DFT results

SevenNet-l3i5 (machine-learned potential) run on BaAgAlGa₂ [#44] (remark: without LO-TO splitting) finished: highest zone-center phonon frequency = 205 cm-1
DFT-HSE06 run on NaCu₃S₂ [#166] (remark: doubtful: it includes the strain energy of another functional's geometry) finished: formation energy = -0.4 eV/atom